[PBEsol ΔSCF on r²SCAN+rVV10 geometries] clean β-Si3N4(0001) slab, surface N atom (bonded to 2 Si, and to C and Co of the adsorbate; 0.3 Å below the adsorbate-free surface's top heavy atom) beside intact adsorbed dicobalt hexacarbonyl tert-butylacetylene, adsorption density 0.67 nm⁻² (remark: its lab check passed, but had no case like this; the surface is metastable, as it has a lower form; partly dissociated, with a bond stretched by over 18%; at best metastable, as a reacted form is lower; a bond of the surface opens): binding energy Eb of the nitrogen 1s level with respect to the vacuum level of the surface without adsorbates (calibrated to one measured line) = 404.23 eV, N 1s chemical shift referenced to the substrate's own N 1s line = 1.42 eV
[PBEsol ΔSCF on r²SCAN+rVV10 geometries] TiN(111), with a full layer of NH in the places of the next N, surface N atom (bonded to H and 3 Ti, and to Si of the adsorbate; donating an H bond to I; 0.2 Å above the adsorbate-free surface's top heavy atom; one of 2 alike) beside reacted SiH2I2 (split into SiH2 (on N) and 2 × I (with no bond to the surface)), coverage 1.08 per nm² (remark: its lab check passed, but had no case like this; an idealized termination; other products may be lower): N 1s core-level binding energy relative to EF (calibrated against one experimental peak) = 397.45 eV, N 1s chemical shift referenced to the substrate's own N 1s line = 0.02 eV
[HSE06 ΔSCF on r²SCAN+rVV10 geometries] (101)-oriented α-cristobalite SiO2 with a single-silanol surface concentration of 4.9 × 10¹⁴ cm⁻², N atom (in CH6AlN2; bonded to H, N and Al; accepting an H bond from O) of the adsorbed product of the step O-AlMe2* + N2H4 → O-AlMe(NHNH2)* + CH4 (earlier: AlMe3 monomer binds at O-H and loses Me as CH4), adsorption density 0.61 nm⁻² (remark: its lab check passed, but had no case like this; the product may have lower forms): binding energy Eb of the nitrogen 1s level with respect to the vacuum level of the surface without adsorbates (calibrated to one measured line) = 405.11 eV
[HSE06 ΔSCF on r²SCAN+rVV10 geometries] F/AlN(0001) at θ = 0.75 F per surface Al, N atom (bonded to 3 H, and to Al of the surface; donating 3 H bonds to F) of intact adsorbed NH3, adsorption density 1.00 nm⁻² (remark: its lab check passed, but had no case like this; the slab has an unscreened polarization field; the slab's own field lowers the top's lines by roughly 0.55 eV against the substrate's; a bond of the surface opens): binding energy Eb of the nitrogen 1s level with respect to the vacuum level of the surface without adsorbates (calibrated to one measured line) = 406.53 eV, N 1s chemical shift referenced to the substrate's own N 1s line = 3.05 eV